Simulation summary

With r2SCAN+rVV10, we obtain for ZrNbSe4 [C2/m] a lightness (L*) of 65, a redness (a*) of 1, a CIE b* of 14 and a chroma C* of 14.